Relaxed structures from a DFT study of a regular As-As bond near the interface of Al2O3 on As-terminated GaAs(001)

They can include metastable forms and reference structures, such as a clean host or a free molecule. Learned potentials proposed many of the starting structures, and made any amorphous part.

A periodic cell (Al112As112Ga96H8O156, charge -1, net moment 1 μB), relaxed in HSE06:
484
Lattice="11.3358 11.3358 0 -11.3358 11.3358 0 -0.0883 -0.3394 31.3893" pbc="T T T"
As -1.7 3.476 0.036
As -1.702 14.81 0.034
As 1.122 6.522 0.257
As -3.799 7.326 0.308
As -7.71 14.87 0.259
As 3.625 14.871 0.262
As 1.119 17.857 0.256
As -3.798 18.66 0.307
As -10.467 11.744 0.377
As 0.867 11.744 0.382
H 0.05 5.467 0.497
H 0.048 16.802 0.498
As -1.01 21.364 0.547
As -1.012 10.027 0.551
As -6.476 10.154 0.734
As 4.861 10.154 0.738
As -4.773 11.927 0.911
As 6.564 11.927 0.914
Ga -2.756 5.29 1.393
Ga -2.757 16.624 1.392
Ga -0.168 2.534 1.629
Ga -0.171 13.872 1.63
Ga 2.711 5.282 1.692
Ga -5.959 14.021 1.744
Ga 5.377 14.021 1.747
Ga 2.708 16.62 1.694
Ga 0.043 8.068 1.802
Ga 0.041 19.405 1.8
Ga -5.441 8.179 1.878
Ga 5.897 8.177 1.878
Ga -8.58 11.023 1.877
Ga 2.756 11.023 1.882
Ga -2.762 10.945 2.074
Ga 8.577 10.943 2.072
As -4.264 15.313 2.997
As 7.072 15.314 2.999
As -1.492 6.684 3.118
As 4.237 6.742 3.052
As -1.492 18.019 3.116
As 4.235 18.081 3.052
As 1.328 3.859 3.155
As 1.442 9.487 3.248
As 1.325 15.197 3.156
As 1.442 20.823 3.244
As -7.211 12.507 3.276
As -1.402 12.503 3.293
As 4.125 12.508 3.281
As 9.937 12.501 3.292
As -4.192 9.541 3.449
As 7.148 9.539 3.448
Ga -5.685 16.663 4.508
Ga 5.65 16.667 4.508
Ga -0.062 5.297 4.568
Ga 2.87 8.074 4.627
Ga -0.001 10.975 4.636
Ga -2.933 13.912 4.584
Ga 8.407 13.911 4.582
Ga -0.064 16.636 4.571
Ga 2.868 19.414 4.628
Ga 0.003 22.309 4.635
Ga -2.784 8.047 4.722
Ga -5.733 11.043 4.663
Ga 5.608 11.04 4.661
Ga -8.623 13.878 4.692
Ga 2.71 13.882 4.694
Ga -2.781 19.382 4.723
As -1.481 3.925 6.035
As 1.398 6.683 6.009
As -7.121 9.566 6.046
As 4.221 9.561 6.042
As -4.29 12.457 6.037
As 7.053 12.454 6.035
As -7.109 15.285 6.007
As -1.485 15.264 6.037
As 4.225 15.291 6.006
As 1.395 18.025 6.011
As -4.305 6.687 6.052
As -1.401 9.551 6.065
As -9.962 12.39 6.088
As 1.367 12.395 6.088
As -4.303 18.019 6.052
As -1.395 20.885 6.064
Ga -2.863 10.994 7.446
Ga 8.483 10.992 7.445
Ga 5.623 13.861 7.444
Ga -0.069 2.48 7.466
Ga -2.88 5.305 7.49
Ga 2.811 5.314 7.478
Ga 0.017 8.125 7.453
Ga -5.693 8.158 7.464
Ga 5.648 8.152 7.464
Ga -8.529 10.977 7.499
Ga 2.807 10.974 7.481
Ga -0.077 13.822 7.47
Ga -5.718 13.858 7.456
Ga -2.882 16.641 7.498
Ga 2.808 16.66 7.478
Ga 0.02 19.465 7.464
As 1.381 3.88 8.879
As -1.436 6.737 8.862
As 4.223 6.747 8.891
As 1.399 9.541 8.883
As -4.277 9.578 8.877
As 7.071 9.571 8.873
As -7.103 12.419 8.882
As -1.471 12.402 8.9
As 4.233 12.418 8.86
As 9.88 12.395 8.9
As -4.3 15.231 8.906
As 1.373 15.23 8.877
As 7.041 15.229 8.897
As -1.438 18.076 8.869
As 4.217 18.095 8.893
As 1.398 20.878 8.903
Ga -0.045 5.304 10.292
Ga -2.852 8.146 10.292
Ga 2.805 8.148 10.328
Ga -0.038 10.948 10.287
Ga -5.68 11.013 10.319
Ga 5.663 11.017 10.288
Ga -8.536 13.807 10.326
Ga -2.896 13.813 10.338
Ga 2.804 13.813 10.294
Ga 8.457 13.813 10.32
Ga -5.695 16.672 10.321
Ga -0.045 16.653 10.308
Ga 5.644 16.678 10.301
Ga -2.845 19.483 10.309
Ga -0.034 22.287 10.317
Ga 2.81 19.492 10.354
As -1.494 3.934 11.721
As -4.249 6.726 11.727
As 1.38 6.701 11.717
As -7.11 9.612 11.731
As -1.466 9.557 11.726
As 4.235 9.603 11.689
As -9.937 12.351 11.719
As 1.386 12.364 11.678
As -7.11 15.258 11.724
As -1.504 15.277 11.726
As 4.226 15.258 11.693
As 1.376 18.048 11.741
As -4.248 18.063 11.742
As -4.275 12.4 11.787
As 7.077 12.392 11.754
As -1.463 20.888 11.755
Ga -0.087 2.441 13.041
Ga -0.09 13.777 13.026
Ga -0.085 8.077 13.115
Ga -5.649 8.2 13.089
Ga 5.682 8.214 13.084
Ga 2.831 11.002 13.141
Ga 5.685 13.894 13.112
Ga -2.891 5.316 13.25
Ga 2.794 5.303 13.17
Ga -8.506 10.998 13.234
Ga -2.84 10.969 13.217
Ga 8.483 10.973 13.224
Ga -5.701 13.865 13.178
Ga 2.803 16.627 13.156
Ga -0.048 19.453 13.172
Ga -2.892 16.653 13.272
As 1.362 15.094 14.44
As 1.366 3.769 14.453
As 4.288 6.804 14.496
As 1.373 9.495 14.456
As 4.255 12.511 14.491
As 4.295 18.099 14.479
As -4.275 9.528 14.604
As 7.033 9.53 14.628
As -1.391 12.42 14.558
As 9.937 12.408 14.556
As -7.099 12.5 14.612
As 1.398 20.821 14.572
As -1.437 6.719 14.672
As -4.309 15.21 14.71
As 7.042 15.206 14.694
As -1.424 18.055 14.684
Ga -0.12 5.026 15.91
Ga 2.819 8.168 15.901
Ga 0.102 10.961 15.917
Ga 5.657 11.12 15.921
Ga -0.093 16.366 15.926
Ga -5.667 11.022 15.981
Ga 2.796 13.816 15.995
Ga -5.857 16.646 16.038
Ga 5.495 16.632 16.024
Ga 2.934 19.474 15.978
Ga 0.096 22.345 15.991
Ga -2.808 8.211 16.127
Ga -8.619 13.836 16.102
Ga -2.803 13.756 16.122
Ga 8.54 13.753 16.105
Ga -2.797 19.545 16.14
As 1.911 6.078 17.001
As 1.96 17.363 17.012
As -1.787 10.155 17.147
As -7.583 10.106 17.153
As 3.676 10.194 17.151
As 9.508 10.168 17.153
As 1.862 11.923 17.403
As 3.706 15.655 17.436
As -1.218 3.594 17.525
As 3.675 4.396 17.462
As -4.296 6.686 17.515
As -9.795 12.209 17.54
As -1.2 14.921 17.524
As -4.284 18.009 17.516
As -4.283 12.329 17.573
As 7.03 12.347 17.569
H -5.391 13.396 17.761
H 5.933 13.43 17.758
H 1.444 6.378 18.407
H 1.498 17.597 18.436
Al -2.646 5.217 18.586
Al -2.631 16.542 18.592
Al -1.301 9.839 19.411
Al -1.307 21.181 19.409
Al -7.089 10.232 19.462
Al 4.23 10.253 19.494
O -1.605 6.118 19.693
Al -4.95 7.402 19.732
Al 6.396 7.387 19.729
O -1.599 17.452 19.696
O -0.437 8.333 19.961
O 5.057 8.722 20.008
O -0.434 19.675 19.95
O -6.253 8.73 20.083
O -2.924 10.133 20.122
O 8.402 10.134 20.131
O -8.768 10.312 20.148
O -6.038 11.616 20.081
O 5.292 11.616 20.092
O -3.155 4.345 20.157
O 2.231 7.492 20.248
O 2.568 10.305 20.182
Al -4.068 11.469 20.236
O -3.148 15.674 20.158
O 2.235 18.825 20.248
Al 7.266 11.469 20.262
Al -9.875 11.933 20.322
O 2.722 13.322 20.269
O -8.606 13.352 20.272
Al 1.186 9.075 20.401
O 0.059 10.652 20.419
Al 1.478 11.904 20.409
O -5.859 14.576 20.424
O 5.475 14.576 20.427
Al 1.195 20.424 20.386
O 0.044 21.996 20.421
O -6.216 6.248 20.454
O 5.13 6.253 20.465
O 0.249 1.984 20.63
O 0.356 4.643 20.63
O -3.075 12.938 20.566
O 8.253 12.941 20.563
Al -6.896 13.117 20.567
Al 4.437 13.124 20.573
O 0.258 13.295 20.61
O 0.356 15.967 20.629
Al -7.394 7.549 20.715
Al 3.941 7.544 20.707
O 2.84 4.695 20.824
Al 1.547 5.915 20.802
O -3.591 7.748 20.794
O 7.745 7.75 20.794
Al -4.09 14.4 20.809
Al 7.246 14.407 20.812
O 2.838 16.011 20.815
Al 1.55 17.244 20.788
Al 1.531 3.273 20.944
Al -1.453 4.764 20.916
Al -1.75 7.424 20.918
Al 1.529 14.601 20.942
Al -1.45 16.098 20.922
Al -1.74 18.765 20.915
Al 4.59 4.688 21.131
Al 4.589 16.027 21.131
Al -1.357 1.67 21.287
Al -1.354 12.999 21.285
Al -3.465 9.252 21.841
Al 7.88 9.253 21.845
O -1.653 3.278 22.065
O -1.734 8.908 22.147
O -4.131 10.926 22.102
O 7.197 10.926 22.11
O -1.641 14.608 22.066
O -1.726 20.246 22.143
O -1.596 6.059 22.172
O 1.06 9.057 22.175
O -1.594 17.396 22.172
O 1.065 20.394 22.161
O -9.573 11.96 22.251
O 1.775 11.955 22.283
O -6.933 13.016 22.34
O 4.398 13.03 22.345
O 3.771 7.724 22.441
Al -0.407 10.125 22.378
Al -0.395 21.475 22.356
O 1.328 6.377 22.52
O -7.567 7.705 22.451
O -1.185 11.745 22.501
O 10.133 11.747 22.499
O 1.329 17.704 22.51
O -4.328 14.243 22.588
O 7.005 14.246 22.59
O -6.49 15.853 22.849
O 1.477 3.449 22.89
O 1.475 14.776 22.889
O 4.844 15.852 22.851
Al 2.079 7.921 23.013
O -7.231 10.227 22.997
O 4.128 10.239 22.982
Al -7.955 11.717 22.992
Al 3.403 11.727 23.02
Al 2.074 19.253 23.003
O -4.651 8.534 23.168
O 6.687 8.532 23.165
Al -6.394 8.808 23.262
Al 4.947 8.813 23.267
Al -2.774 3.067 23.412
Al -5.89 13.933 23.433
Al 5.443 13.953 23.433
Al -2.771 14.4 23.408
Al 1.336 1.793 23.539
Al 1.342 13.131 23.564
Al 1.312 5.059 23.699
Al -3.817 11.564 23.728
Al 7.513 11.569 23.735
Al 1.311 16.393 23.694
Al -1.798 5.934 23.893
Al -1.798 17.27 23.892
O -0.135 10.329 24.186
O -2.695 12.888 24.222
O 8.634 12.891 24.228
O -0.133 21.669 24.172
O -2.846 4.513 24.363
O -5.312 12.271 24.358
O 6.015 12.273 24.359
O -2.843 15.847 24.361
O -2.577 7.39 24.459
Al -1.288 11.748 24.52
Al 10.046 11.748 24.506
O -8.607 12.464 24.475
O 2.739 12.471 24.494
O -2.579 18.726 24.456
O -0.034 1.8 24.594
Al 4.605 5.048 24.578
O -0.236 5.364 24.646
O 2.764 5.598 24.583
O -2.677 10.423 24.556
O 8.655 10.424 24.553
O -0.03 13.132 24.612
Al 4.603 16.389 24.583
O -0.236 16.697 24.643
O 2.761 16.925 24.584
O 2.064 8.483 24.671
O 2.054 19.806 24.665
Al -4.594 7.673 24.811
Al 6.748 7.669 24.809
O -6.402 8.243 24.936
O 4.937 8.245 24.937
O -6.367 14.653 24.941
O 4.966 14.658 24.946
O -5.049 5.939 25.015
O -5.047 17.273 25.012
Al -2.213 8.895 25.324
Al -2.214 20.233 25.32
Al 0.782 9.522 25.39
Al 0.78 20.856 25.376
Al -3.836 4.899 25.828
Al -7.852 9.007 25.786
Al 3.491 9.005 25.794
Al -3.835 16.232 25.825
O -7.086 10.597 25.953
O 4.248 10.599 25.955
Al -5.722 11.699 25.985
Al 5.611 11.704 25.988
Al -8.479 11.877 26.158
Al 2.857 11.88 26.177
O -3.753 8.521 26.257
O 7.585 8.521 26.255
O -0.603 8.754 26.284
O -0.604 20.093 26.276
Al -0.01 1.982 26.366
Al 2.74 6.031 26.367
O -9.42 10.341 26.371
O 1.912 10.349 26.386
Al -0.012 13.316 26.387
Al 2.735 17.369 26.365
O 4.154 5.034 26.47
Al -0.508 5.111 26.474
O -1.028 11.855 26.507
O 10.312 11.858 26.499
Al -0.509 16.447 26.472
O 4.15 16.375 26.475
O -2.338 5.608 26.603
O -2.338 16.945 26.601
Al -6.594 14.721 26.714
Al 4.739 14.725 26.719
O 1.709 1.859 26.811
O -6.874 12.853 26.821
O 4.462 12.855 26.828
O 1.711 13.2 26.819
O 1.142 5.614 26.95
O -4.354 11.392 26.925
O 6.981 11.394 26.924
O -0.7 3.46 26.964
O 3.174 7.682 26.955
O -0.705 14.798 26.968
O -4.774 15.176 26.953
O 6.56 15.178 26.956
O 1.138 16.95 26.951
O 3.17 19.019 26.951
Al -3.61 8.402 27.981
Al 7.729 8.403 27.979
Al -0.213 8.69 28.098
Al -0.21 20.028 28.089
Al -1.001 11.654 28.273
Al 10.339 11.658 28.265
Al -2.497 5.645 28.378
O -7.553 14.49 28.407
O 3.778 14.491 28.413
Al -2.497 16.982 28.377
O -3.899 6.738 28.488
O -3.899 18.076 28.486
Al 1.72 2.35 28.553
O -1.919 8.606 28.614
Al -4.392 11.468 28.636
Al 6.946 11.467 28.635
Al 1.727 13.69 28.561
O -1.916 19.943 28.608
O -0.121 1.77 28.737
O -0.778 5.504 28.656
O 1.045 7.621 28.669
Al 2.964 7.711 28.746
O 0.2 10.343 28.663
Al -6.883 12.734 28.724
Al 4.455 12.734 28.731
O -0.121 13.106 28.731
Al -4.523 14.91 28.723
Al 6.813 14.91 28.726
O -0.781 16.842 28.659
O 1.044 18.959 28.666
Al 2.964 19.048 28.742
O 0.203 21.681 28.656
O -2.856 4.021 28.879
Al 1.056 5.738 28.878
O -2.857 15.359 28.878
Al 1.053 17.077 28.88
O -6.19 11.099 28.996
O 5.147 11.098 28.998
O -5.094 13.266 28.976
O 6.242 13.266 28.979
Al -0.771 3.538 29.06
O 1.083 3.895 29.128
O 2.917 5.902 29.056
O -2.529 11.35 29.107
O 8.811 11.353 29.1
O -8.665 12.231 29.062
O 2.671 12.23 29.065
Al -0.773 14.876 29.059
O 1.08 15.233 29.131
O 2.915 17.239 29.058
O -4.218 9.534 29.21
O 7.124 9.537 29.208
O -6.491 7.795 29.281
O 4.844 7.797 29.284
O -8.392 9.43 29.367
O 2.942 9.43 29.371
O -5.667 16.203 29.389
O 5.667 16.203 29.392
Al -9.579 10.752 29.549
Al 3.911 4.492 29.613
Al 1.755 10.752 29.553
Al 3.909 15.831 29.617
Al -5.224 6.577 29.731
Al 6.113 6.578 29.73
Al -6.58 9.548 29.731
Al 4.752 9.549 29.736
Al -2.533 9.73 29.948
Al 8.81 9.734 29.941
H -4.482 11.76 30.846
H 6.853 11.76 30.848
